Q: What does transition-state theory on r2SCAN+rVV10 give for the reaction O-AlEt2* → O-Al(CH2CH2)* + C2H6 (hydrogen transfer between ligands; following O-H* + AlEt3 → O-AlEt2* + C2H6; the grafted Al is bonded to one O and one OH of the surface) on α-cristobalite SiO2(101) with 4.9 single silanols per nm² (1.63 nm² cell) (remark: not checked against measurements; a lower path may exist)?
A: The log10[k(100 °C)/s⁻¹] is -25.3, the log10[k(200 °C)/s⁻¹] is -17.2, the log10[k(300 °C)/s⁻¹] is -11.9 and the log10[k(400 °C)/s⁻¹] is -8.2.

Q: What does transition-state theory on rev-vdW-DF2//r2SCAN+rVV10 give for the reaction SiHCl3(g) → SiCl3* + H* (dissociative adsorption) at the two atoms of the upper terrace's last dimer (bare Si and bare Si) on clean Si(001)-(2×1) terraces separated by rebonded SB steps (surface supercell of 4.73 nm²) (remark: r2SCAN+rVV10 missed its lab check on barriers; the steps were kept buckled, though a level form with spins is lower in some methods)?
A: The log k (base 10, s⁻¹) referenced to the adsorbed state, T = 800 °C is 9.8 and the log k (base 10, s⁻¹) referenced to the adsorbed state, T = 1000 °C is 10.1.